{"formula": "SiH2Cl on TaSi2(10-12) with Si termination and an Ta precoverage of 17.7 per nm²", "case": "simulation cell of 1.53 nm² in the surface plane", "xc": "rev-vdW-DF2", "remark": "an adsorbed state may be short-lived; the layer has a lower arrangement that the search missed", "d_min(Si–Ta), adsorbate Si to surface Ta [Å]": 2.57, "d_min(H–Ta), adsorbate H to surface Ta [Å]": 1.98, "largest Si-H bond length inside the adsorbate [Å]": 1.85, "internal Si-Cl bond length of the adsorbate [Å]": 2.09}